Simulation summary

## Si(110), with one H on each top Si atom, etch step (*Si)(*SiH)SiH2 + H(g) → (*Si)SiH3 + *SiH• (H• breaking the Si-Si chain bond; once the site has reacted with 1 H2), 1.25 nm² cell
HSE06-D3(BJ)//r2SCAN+rVV10 results
remark: its k-points omit Γ, so the gap may be too wide
theoretical thin-slab band gap including surface states with the products adsorbed: 1.58 eV